First-principles data

Be-doped rock-salt MgO (1 Be replacing Mg in 16 formula units), (001) film clamped to the lattice of VN, space group Cm | r2SCAN+rVV10 (remark: not checked against measurements) | average length of the bonds to magnesium: 2.067 angstrom | minimum first-shell bond length R<sub>min</sub> of Mg: 2.005 angstrom | effective number of neighbours coordinating magnesium: 5.9 | max. Mg displacement from ideal site: 0.08 angstrom | average length of the bonds to beryllium: 1.694 angstrom | minimum first-shell bond length R<sub>min</sub> of Be: 1.690 angstrom
wurtzite MgO with 8 Be for Mg in 16 formula units, lowest arrangement found, stress-free, space group Pca21 | r2SCAN+rVV10 (remark: not checked against measurements; the wurtzite cell's phonons weren't tested) | average length of the bonds to magnesium: 2.024 angstrom | effective number of neighbours coordinating magnesium: 4.5 | average length of the bonds to beryllium: 1.641 angstrom | effective number of neighbours coordinating beryllium: 3.9